[r2SCAN+rVV10 on rescaled PBEsol geometries] molybdenum in Im-3m, no. 229, Cl adatom on the (110) surface, Cl adsorbed at the step and coordinated to 2 Mo in the edge row, on unreconstructed stepped (5 4 -1) with 11.5 Å terraces and steps parallel to [1-11], one Cl every 8.1 Å along the step (remark: not checked against measurements): energy relative to its best terrace site = -0.38 eV
[DFT-PBEsol] copper in Fm-3m, no. 225, Se adatom on the (111) surface, non-reconstructed (557) slab, terraces 12.4 Å across, Se at the (100)-type close-packed step, line density 1/(7.6 Å), Se–Cu bonds: 2 to the step edge, 2 to the step foot, 1 to the terrace (remark: not checked against measurements): energy relative to its best terrace site = -0.54 eV